Computed values

Compound; Space group; System; Functional; Calculated Eg (direct) [eV]; measured
cubic zinc selenide; -; -; PBE0@PBE; 3.071; band gap = 2.67 eV (300 K, direct)
SiSn; P63mc; +2.25% biaxial strain in the (0001) plane; PBE0; 1.110; -